Computed values

AgYSrSe<sub>3</sub> in P2<sub>1</sub>/m, monoclinic, neutral Ag on the Sr site (Ag<sub>Sr</sub>), 24-atom cell, μ<sub>i</sub> = μ<sub>i</sub>(pure element)
functional: DFT (PBEsol)
formation energy: 4.9 eV

Nb<sub>6</sub>TaC<sub>3</sub>N<sub>4</sub> in Cm, monoclinic, neutral Ta on the Nb site (Ta<sub>Nb</sub>) (site 6 of 6), 42-atom cell, μ<sub>i</sub> = μ<sub>i</sub>(pure element)
functional: DFT (r2SCAN)
formation energy: -0.1 eV